Hf2N2O (No. 139) was studied in PBEsol (remark: doubtful), where its volume equals 17 Å³/atom.

SnC (P63mc) (+3% biaxial strain in the (0001) plane, other dimensions held) was studied in r2SCAN, where its mean distance to the nearest neighbour equals 2.211 Å, its shortest distance from Sn to its first shell of neighbours equals 2.208 Å and its longest distance from Sn to its first shell of neighbours equals 2.238 Å.

RuNbO4 (Cmmm) (+0.75% shear strain between [100] and [010]) was studied in PBE, where its mean distance to the nearest neighbour equals 2.014 Å, its shortest distance from O to its first shell of neighbours equals 2.006 Å and its longest distance from O to its first shell of neighbours equals 2.046 Å.

SnSiC2 (P3m1) was studied in GLLB-SC, where its mean electron effective mass equals 0.38 m_e.